Computed values

- Si (Fd-3m), Zr on Si's site at the 30° Shockley partial, Burgers vector 1/6⟨112⟩, line along ⟨110⟩, glide plane (111), core structure: glide set, with its core atoms paired along the line, one defect per 15.4 Å of line: HSE06 on r2SCAN geometries (remark: the same calculation in r2SCAN missed its lab check) binding energy to the dislocation (positive = attractive) at a Fermi level 0.16 eV above the VBM 1.17 eV, binding energy to the dislocation (positive = attractive) at a Fermi level 1.11 eV above the VBM 1.17 eV
- 2×1 reconstruction of the clean Ge(001) surface, reaction In (adatom) + Ge (top layer) → In (top layer) + Ge (adatom) (an adatom's exchange into the top layer), surface supercell of 2.56 nm²: HSE06-D3(BJ)//r2SCAN+rVV10 (remark: not checked against measurements; its electronic state is in doubt; may be too high, as neighbouring dimers tilt alike at a saddle) forward reaction barrier, E$_{a}$,fwd 1.42 eV, activation energy of the reverse reaction 0.98 eV
- hexagonal germanium(IV) oxide, boron incorporated on the germanium sublattice ($\mathrm{B_{Ge}}$), net spin moment: 1 μB for charge 0, 0 μB for charge -1: HISS (remark: other motions may carry the capture; the carrier changes its orbital on the way; one vibration describes it poorly; such barriers missed their lab check, and real ones can be far lower) Marcus-theory energy barrier to hole capture, initial charge -1 0.08 eV
- 4H-SiC (P63mc), Se on C's site, 4H polytype, charge 0, on the C site with 4 Si at 1.88 to 1.90 Å, atom: C with 4 Si at 1.84 to 1.90 Å, 3.2 Å from the defect: r2SCAN QTAIM atomic charge of C in the ground state -2.74 e, shift in the QTAIM atomic charge of C from its value in the defect-free crystal -0.01 e
- bare MgO(100), ordered monolayer of the sulfonic acid C12H26O3S (R-SO3H → RSO3* + H*, R = dodecyl, H* on a surface anion), 3.25 molecules per nm², 2 per cell: rev-vdW-DF2 (remark: this kind of calculation missed its lab check; such changes were mostly too negative) WF shift vs. uncoated substrate (flat-band vacuum-level step) 1.32 eV
- β-Si$_{3}$N$_{4}$(0001) with 6.0 × 10¹⁴ NH$_{2}$/cm² and 6.0 × 10¹⁴ NH/cm², etch step (*N)2(*NH)Si(OCH3) + H2O(g) → (*N)2(*NH)Si(OH) + CH3OH(g) (H2O replacing OCH3), in-plane cell area of 1.50 nm²: HSE06-D3(BJ)//r2SCAN+rVV10 with a ωB97M-V cluster correction (remark: not checked against measurements) adsorption energy E$_{ads}$ before reaction (negative = exothermic) -0.48 eV, overall reaction energy (isolated reactants to isolated products) -0.21 eV, energy of the adsorbed products relative to the separated reactants -0.77 eV, E$_{des}$ of the gaseous product 0.56 eV
- orthorhombic Si$_{2}$N$_{2}$O (disilicon dinitride oxide) (No. 36), sinoite-type, c < b < a setting, (100)[001] shear, all other stress components relaxed: r2SCAN shear-induced dilatation at 34.1% shear strain -2.9 %, shear-induced dilatation at 35% shear strain -3.6 %
- gaseous Cu(iPr-amd), 10 Pa in 100 Pa of N2, iPr-amd: N,N'-diisopropylacetamidinate: unimolecular rate theory on PBE0-D3(BJ) (remark: the same calculation in ωB97M-V missed its lab check on main-group rates; the vapour is mostly oligomers, which may decompose faster; faster routes may be missing) log10 of the total one-step unimolecular decomposition rate by way of monomers in s⁻¹ (400 °C) -1.5
- cubic Mo (molybdenum) (No. 229), brittle cleavage along a (100) sheet of Si solutes occupying Mo lattice sites, Si areal density 2.52 nm⁻², i.e. 1 per 4 in-plane primitive cells, uncharged cell, interlayer spacing 1.58 Å at the cut: RPBE on rescaled r2SCAN geometries (remark: not checked against measurements; may be of another magnetic state) change in the work of rigid separation from the pure host value, per silicon atom -1.42 eV, rigid-block cohesive strength estimated at the separation of maximum traction in r2SCAN 35.8 GPa, peak traction change Δσ$_{max}$/σ$_{max}$,0 relative to the pure crystal (estimated at the r²SCAN peak opening) -3.5 %
- elementary step Rh(acac)(CO)$_{2}$(ads) → Rh(CO)$_{2}$(ads) + acac(ads) on CH$_{3}$-precovered Rh(111) (6.4 CH$_{3}$/nm²), 1.57 nm² cell, acac: acetylacetonate: rev-vdW-DF2 (remark: this method missed its lab check on clean surfaces' barriers; any barrier to entering the layer is left out; DFT didn't follow the whole path) transition-state energy referenced to the vapor-phase reactant 0.29 eV
- strontium-doped zinc blende Zn$_{0.67}$Mg$_{0.33}$O, 16.7 at.% on the cation sublattice, zero pressure, one Zn$_{24}$Mg$_{16}$Sr$_{8}$O$_{48}$ SQS: r2SCAN+rVV10 (remark: not checked against measurements) ΔE relative to wurtzite 32.1 meV per formula unit
- yttrium- and hydrogen-doped tetragonal Hf$_{0.5}$Zr$_{0.5}$O$_{2}$ (space group P42/nmc) with Y on 3.12% of the cation sites and H on 1.56% of the anion sites, zero pressure, one Zr$_{16}$Hf$_{15}$YO$_{63}$H SQS: r2SCAN+rVV10 (remark: this method missed its lab check) energy relative to the polar orthorhombic Pca2_1 phase 48.6 meV per formula unit
- a-SiO$_{2}$ surface at a coverage of 4.1 OH/nm², band of the Si-O stretch of OH bonded to Si (mixed with the motion of the slab's own bonds; 4 modes per cell) at the reacting site before the step O-H* + SiMe3(NC4H8) → O-SiMe2(NC4H8)* + CH4, simulation cell of 1.5 nm²: PBEsol (remark: not checked against measurements; one small patch, and a learned potential made the glass) IR intensity per cell with the field normal to the surface 200 km/mol
- H-terminated Ge(110) (apart from the reaction site), band of the Ge-H stretch of GeH bonded to three Ge (2 modes per cell) beside the reacting site before the step B2H6(g) → BH3* + BH3(g) (at two bonded surface atoms (bare Ge and bare Ge)), simulation cell of 1.4 nm²: PBEsol intensity-weighted mean harmonic frequency 1969 cm-1
- reaction Hf(MeCp)* → Hf(cyclo[C(CH2)CHCHCHCH])* + H* on Si-terminated HfSi(210) (axes b < c < a): harmonic transition-state theory on rev-vdW-DF2 (remark: this method missed its lab check on barriers; the barrier may be too low, as DFT didn't follow the whole path) log10 of the rate constant of the forward reaction in s⁻¹ at 200 °C 6.0, log10 of the rate constant of the forward reaction in s⁻¹ at 300 °C 7.1, log10 of the rate constant of the forward reaction in s⁻¹ at 400 °C 7.8, base-10 logarithm of the per-site reverse rate constant in s⁻¹ at 300 °C and unit coverages 7.4
- zinc blende gallium monoarsenide, iridium incorporated on the gallium sublattice ($\mathrm{Ir_{Ga}}$), net spin moment: 2 μB for charge 0, 3 μB for charge -1: HSE06 (remark: the spin is unsure; such values missed their lab check) E(q = 0, R$_{eq}$ of q = -1) − E(q = 0, R$_{eq}$ of q = 0) 0.14 eV, S (q = 0, from the q = -1 geometry) 10, effective phonon energy ħΩ in charge state 0, along the 0/-1 configuration coordinate 13 meV, E(q = -1, R$_{eq}$ of q = 0) − E(q = -1, R$_{eq}$ of q = -1) 0.15 eV, S (q = -1, from the q = 0 geometry) 10, effective phonon energy ħΩ in charge state -1, along the 0/-1 configuration coordinate 14 meV
- a-GaZnO (Ga:Zn = 1:5), O atom (bonded to 1 Ga and 3 Zn; 2.86 Å from the defect) at interstitial H (charge -1; as H on metal; nearest metals Zn at 1.8 Å, Zn at 1.8 Å, Zn at 2.6 Å, Zn at 2.8 Å and Zn at 2.8 Å): r2SCAN (remark: such values missed their lab check; a learned potential made the glass; usually not the lowest form at this charge) ¹⁷O quadrupolar coupling constant C_Q -2.41 MHz, asymmetry parameter η of the electric field gradient tensor 0.21
- SiH$_{3}$-SiH$_{3}$ + H2O in water, Si-Si bond cleavage (cluster model of silicon), 6 additional explicit water molecules, pure water, associative mechanism: ωB97M-V/SMD//B3LYP-D4 (remark: this method missed its lab check; the change with temperature is unreliable) Gibbs free energy of activation ΔG‡ at 80 °C for the greatest climb from the reactants or any previously reached minimum 129.0 kJ/mol, log10 of the per-bond transition state theory rate in s⁻¹ at 80 °C in pure H2O -6.2, Gibbs free energy of activation ΔG‡ at 160 °C for the greatest climb from the reactants or any previously reached minimum 142.3 kJ/mol, log10 of the per-bond transition state theory rate in s⁻¹ at 160 °C in pure H2O -4.2
- the reaction Zr(CH3)2(Cp)* → Zr(CH3)(Cp)* + CH3* on Al-terminated D023-ZrAl3(110): RPBE//rev-vdW-DF2 energy barrier for the surface reaction from the adsorbed initial state 0.24 eV
- bixbyite In2O3 (Ia-3), Co on In's site, on the In site with 6 O neighbours at a mean 2.18 Å, net spin 4 μB at charge 0 and 3 μB at charge -1: HISS + one-dimensional multiphonon theory with HSE06 coupling (remark: the carrier changes its orbital on the way; a real capture probably passes through an excited state; the host also self-traps holes; from an extrapolated curve; other routes probably dominate; such values missed their lab check badly, and real capture can be far faster) σ$_{p}$(T = 300 K) for direct multiphonon capture of a hole at a defect of charge -1 4.3e-16 cm²
- dissociation of adsorbed CH$_{3}$CH$_{2}$I into CH$_{2}$CH$_{2}$I* and H* on Ru(0001) bearing 1.3 2,4-dimethylpentadienyl per nm², 1.59 nm² cell, dmpd: 2,4-dimethylpentadienyl: r2SCAN+rVV10//rev-vdW-DF2 (remark: the same calculation in rev-vdW-DF2 missed its lab check on clean surfaces' barriers; the saddle is mainly another motion than the bond's breaking; a reactant or product has no intact minimum; further bonds break past the saddle) energy barrier for the surface reaction from the adsorbed initial state 0.16 eV
- zinc blende boron nitride, carbon–magnesium complex ($\mathrm{C_{N}}$–$\mathrm{Mg_{B}}$), minimum-energy configuration at every charge state: r2SCAN (remark: not checked against measurements) relaxation volume in charge state -1 with the Fermi level at the valence band maximum 11.8 Å3, relaxation volume for q = -1, E$_{F}$ at the CBM 11.3 Å3, formation energy shift per percent of tensile biaxial (001) strain, q = -1, at E$_{F}$ = E$_{V}$ -455 meV/%, lowest slope of formation energy vs. tensile strain among defect orientations, uniaxial stress along [110], charge -1, Fermi level at the valence band maximum -254 meV/%, strain coefficient of the formation energy (tension positive) for uniaxial loading along [110] with free lateral relaxation, most positive over orientations, charge -1, Fermi level at E$_{V}$ -204 meV/%
- unfunctionalized GaN(10$\bar{1}$0), ordered monolayer of the phosphonic acid C11H25O4P (R-PO(OH)2 → RPO3H* + H*, R = 11-hydroxyundecyl, H* on a surface anion), 2.43 molecules/nm², 2 per cell: BEEF-vdW on rev-vdW-DF2 geometries (remark: this kind of calculation missed its lab check; such changes were mostly too negative; protons moved, so the layer isn't quite the equation's product) WF shift vs. uncoated substrate (flat-band vacuum-level step) 1.93 eV
- Ti_Al substitutional defect at the Σ7 (321)[$\bar{1}$11] symmetric tilt GB in NiAl (CsCl type), one solute per 0.92 nm² of boundary area: RPBE (remark: not checked against measurements) Δ(2γ_int) per solute atom in the Rice-Wang model, solute in the as-cleaved position (negative = embrittling) 0.27 eV
- monoclinic ZrO2 (P21/c), Cl on O's site next to Ge on Zr's site, charge 0, spin 1/2, on the O site with 3 Zr at a mean 2.09 Å, about C1 symmetry, nucleus: O with 3 Zr at 2.13 to 2.28 Å and 1 Ge at 2.16 Å, 2.16 Å from the atom with the most spin: HSE06 (remark: this charge is never the stable one) ¹⁷O principal hyperfine coupling constant (smallest in magnitude) -88.4 MHz, intermediate-magnitude principal value of the ¹⁷O hyperfine tensor -88.7 MHz, principal component of A(¹⁷O) with the largest absolute value -134 MHz, core correction A$_{1c}$ to the ¹⁷O Fermi-contact hyperfine coupling 11.4 MHz
- amorphous In-Zn oxide (In:Zn = 5:1), O atom (bonded to 4 In; 2.25 Å from the defect) at interstitial H (charge +1; as a hydroxyl; nearest metals Zn at 2.5 Å, In at 2.6 Å, In at 2.7 Å, In at 2.9 Å and In at 3.1 Å): r2SCAN (remark: not checked against measurements; a learned potential made the glass; without the cell's charged background, about 0.2 eV higher per unit of positive charge; with the core hole its sign may differ) O 1s binding energy shift in the initial-state approximation, relative to the O mean in the pristine film -0.02 eV, ΔE$_{B}$(O 1s, initial state) with respect to the same site in the defect-free cell 0.12 eV
- amorphous InGaZnO4 of low density (5.24 g/cm³), Ga atom (neighbours O at 1.80, 1.86 and 1.87 Å; nearest metal Zn at 2.66 Å; 2.66 Å from the defect) with the most spin in its sphere at an O vacancy holding one H (charge 0; as H on metal; the missing O was bonded to 2 In and 2 Zn; nearest metals In at 2.0 Å, Zn at 2.2 Å, Zn at 2.2 Å, In at 2.2 Å and Ga at 2.7 Å): HSE06 on r2SCAN geometries (remark: a learned potential made the glass; it may ionize in a larger cell; this form is never the stable one in HSE06) spin-up minus spin-down s-electron count in the atomic PAW sphere 0.084 electrons, atomic p spin population (PAW sphere) 0.100 electrons, local d spin magnetization in the PAW sphere 0.018 electrons
- cation-anion co-doped m-HfO$_{2}$ (P21/c), Y on 3.12% of cation sites, F on 1.56% of anion sites, zero pressure, one Hf$_{31}$YO$_{63}$F SQS: r2SCAN+rVV10 mean Born charge of yttrium 3.93 e, mean Born charge of hafnium 5.12 e, mean Born charge of oxygen -2.56 e, mean Born charge of fluorine -1.52 e
- zinc blende indium monophosphide (No. 216), boron–hydrogen complex ($\mathrm{B_{In}}$–$\mathrm{H_{i}}$), charge -1, atom: P with 1 B at 2.05 Å and 3 In at 2.57 to 2.60 Å, 2.0 Å from the defect: r2SCAN QTAIM atomic charge of P in the ground state -0.73 e, shift in the QTAIM atomic charge of P from its value in the defect-free crystal 0.09 e
- clean Cu(111), reaction Me* + H* → CH4 (ligand's removal by adsorbed hydrogen; following CH4 → Me* + H*), surface supercell of 0.88 nm²: rev-vdW-DF2//r2SCAN+rVV10 (remark: not checked against measurements) energy of reaction to the separated products -0.66 eV, ΔE$_{rxn}$ (adsorbed products, before desorption) -0.76 eV, energy required to desorb the gaseous product 0.10 eV
- cubic titanium(IV) carbide, yttrium incorporated on the titanium sublattice ($\mathrm{Y_{Ti}}$): RPBE (remark: not checked against measurements) relaxation volume 11.0 Å3, strain derivative of the formation energy under tensile biaxial strain in the (001) plane -248 meV/%, strain coefficient of the formation energy for uniaxial stress along [100], tension positive -99 meV/%
- bare diamond(100), with symmetric dimers (2×1), etch step XeF2(g) → F (on 1 C) + XeF (on 1 C) (XeF2 breaking its Xe-F bond), 1.01 nm² cell: r2SCAN+rVV10 (remark: r2SCAN+rVV10's magnetism here may be an artefact; charges from the smooth valence density) total QTAIM charge of the gas-derived atoms at the transition state -0.18 e, net Bader charge on the atoms originating from the gas, with the products adsorbed -0.56 e